rutile GeO2 (P42/mnm, tetragonal), defect pair of Sb substituting for Ge and a vacancy on the Ge sublattice, charge -2, spin 1/2, about C1 symmetry, nucleus: Ge with 6 O at 1.87 to 1.94 Å, 3.27 Å from the atom with the most spin; PBEsol on HSE06 geometries (remark: the isotropic part lacks core polarization); isotropic ⁷³Ge hyperfine coupling a: 1.71 MHz; axial ⁷³Ge hyperfine coupling b (A∥ = a + 2b): -0.06 MHz
Ge, Y on a lattice site, at the measured lattice, charge 0, spin 1/2, about C3v symmetry, nucleus: Ge with 4 Ge at 2.45 to 2.48 Å, 4.35 Å from the atom with the most spin, mean of 3 alike; PBEsol on HSE06 geometries (remark: this charge is never the stable one; probably depends on the cell's size; sensitive to the k-mesh; the isotropic part lacks core polarization); isotropic ⁷³Ge hyperfine coupling a: -5.07 MHz; axial ⁷³Ge hyperfine coupling b (A∥ = a + 2b): -1.33 MHz